[HSE06] Rb3CaCr2Br9 (P-3m1): largest unsigned sphere-projected magnetic moment among chromium sites = 3.61 μ_B
[r2SCAN+rVV10] Cs2BeS2 (P2_1/c): distance to the convex hull = 0.0 meV/atom, atomisation energy per atom = 3.69 eV per atom, volumetric mass density = 3.52 g cm⁻³
[r²SCAN] Sr5Zn2In (I4/mcm): mean atomic volume = 37.0 Å^3/atom
[HSE06] LaCu3Ti4O12 (Im-3): calculated spin-resolved band gap (one channel) = 2.94 eV
[r²SCAN] Ti6CoSn2 (P-62m): V_zz at the Co nucleus = 9.02 ×10²¹ V/m², Co quadrupolar asymmetry parameter η_Q = 0.04, Co quadrupolar coupling magnitude = 91.6 MHz, Co NQR frequency ν_NQR (highest line) = 19.6 MHz, V_zz at the Sn nucleus = 18.5 ×10²¹ V/m², Sn quadrupolar asymmetry parameter η_Q = 0.02
[r²SCAN] ZrTaRu2 (P4/mmm): volumetric mass density = 11.9 g cm⁻³
[r2SCAN+rVV10] BaErAgTe3 (Cmcm): mean atomic volume = 31.6 Å^3/atom
[r²SCAN] TaCoCuAl (F-43m): formation energy per atom = -0.25 eV per atom
[r²SCAN] Y3Sc3IrGe2 (Amm2): formation energy per atom = -0.86 eV per atom
[r²SCAN] Yb2O2(CO3) (Cmcm): spacing between the uppermost valence band and the next one of like spin = 0.17 eV
[r²SCAN] YSc2Zr (Amm2): 450 nm reflectance = 57 %, 550 nm reflectance = 60 %, 633 nm reflectance = 58 %, 650 nm reflectance = 58 %
[r2SCAN+rVV10] C16H12O11U (P-1): 6d orbital population per U atom (occupied states) = 1.7, U 6d-band center vs. VBM (occupied states) = -3.69 eV, 5f orbital population per U atom (occupied states) = 2.6, U 5f-band center vs. VBM (occupied states) = -1.80 eV, 1s orbital population per H atom (occupied states) = 0.6, H 1s-band center vs. VBM (occupied states) = -5.66 eV
[r2SCAN+rVV10] Cd(NH3)2Cl2 (C2/m): 3p orbital population per Cl atom (occupied states) = 5.7, Cl 3p-band center vs. VBM (occupied states) = -1.26 eV
[r²SCAN] ordered BaTa0.5Nb0.5O3 (Fm-3m): single-crystal elastic constant C11 = 309 GPa, single-crystal elastic constant C12 = 104 GPa, single-crystal elastic constant C44 = 78.2 GPa
[r²SCAN] EuCu (Pm-3m): spectral position of the reflectivity minimum = 650 nm, reflectance at the dip = 32 %
[r²SCAN] NaAg2HCl4 (Fmm2): mean atomic volume = 21.5 Å^3/atom
[r2SCAN+rVV10] MgSO4·11H2O (P-1): calculated energy band gap = 5.76 eV
[r²SCAN] MnTe2 (Pnnm): single-crystal elastic constant C44 = 16.2 GPa, single-crystal elastic constant C55 = 15.7 GPa, single-crystal elastic constant C66 = 34.1 GPa
[r²SCAN] WRuZn (P4/nmm): bulk modulus K = 227 GPa
[r²SCAN] Ca2Ni4CuGe3 (P-4m2): 4p orbital population per Ge atom (occupied states) = 3.4, occupied Ge 4p band center relative to the Fermi level = -3.30 eV
[r²SCAN] Nb3VC2P2 (P3m1): 4d orbital population per Nb atom (occupied states) = 4.1, 3d orbital population per V atom (occupied states) = 3.9, occupied V 3d band center relative to the Fermi level = -2.98 eV, 2p orbital population per C atom (occupied states) = 3.2, occupied C 2p band center relative to the Fermi level = -4.70 eV, 3p orbital population per P atom (occupied states) = 3.6
[r2SCAN+rVV10] RhSiTe3 (R-3): electron effective mass for density of states calculations = 1.2 mₑ, effective DOS N_c (T = 300 K) = 3.2e+19 cm⁻³, energy difference between the first and second conduction bands = 0.73 eV, hole eff. mass = 1.4 mₑ, valence-band density-of-states effective mass = 3.4 mₑ, N_V (300 K) = 1.6e+20 cm⁻³
[r²SCAN] Ta2V4Zn3N3 (C2/c): orbital-resolved DOS at E_F for Ta 5d (eV⁻¹ per Ta atom) = 0.52, orbital-resolved DOS at E_F for V 3d (eV⁻¹ per V atom) = 0.94, orbital-resolved DOS at E_F for Zn 3d (eV⁻¹ per Zn atom) = 0.022, orbital-resolved DOS at E_F for N 2p (eV⁻¹ per N atom) = 0.091
[r2SCAN+rVV10] PuTeBr (Cmcm): largest local spin moment inside an integration sphere = 4.84 μ_B